Calculated properties

crystal  symmetry  case  method  remark  result
zinc-blende GaP  F-43m  N on P's site next to Si on Ga's site, in its lowest form at each charge  r²SCAN  not checked against measurements  lowest eigenvalue of the elastic dipole tensor in charge state 0 (positive for lattice expansion) -12.9 eV; second-largest principal component of the elastic dipole tensor for charge state 0 (positive if the defect expands the lattice) -12.6 eV; largest principal value of the elastic dipole tensor in charge state 0 (positive for lattice expansion) -12.6 eV
thermal ALD of Cu on Cu(111) from Cu(hfac)(cod), then O3, then H2  -  doses: 10 Pa for 2 s then 100 Pa for 10 s then 100 Pa for 10 s, with 5 s purges, cod: 1,5-cyclooctadiene, hfac: hexafluoroacetylacetonate  a mean-field microkinetic model on rev-vdW-DF2 (worse than guessing on published processes)  this model missed its lab check; the precursor already loosens a ligand as it lands; the model has no sink for the precursor's carbon, so any that stays limits growth; saturation is unsure, as dense layers rebuild the surface; rests on which adsorbates are assumed to crowd each other; the precursor may go on decomposing, so the real window may end far lower; the film may be impure  T_min of the ALD window (scan range 50–400 °C) 325 °C